| Crystal | Space group | Theory | Remark | Result |
|---|---|---|---|---|
| tetragonal RbGaSe₂ | I4/mcm, No. 140 | r2SCAN | - | density 4.56 g/cm³; cohesive energy 3.26 eV/atom |
| monoclinic NaTlBi₂S₄ | C2/m, No. 12 | r2SCAN+rVV10 | - | volume 25.2 Å³/atom |
| tetragonal Ca₂Au₃ | I4/mmm, No. 139 | r2SCAN, for the best-conducting or the mean polarisation | above a zero of ε1 at 0.99 eV that is too damped to count | energy of the lowest plasmon for the best-conducting or the mean polarisation 10.46 eV |
| cubic LiVIrIn | F4̄3m, No. 216 | r2SCAN | - | density 10.24 g/cm³; energy above competing phases 124 meV/atom; cohesive energy 4.31 eV/atom |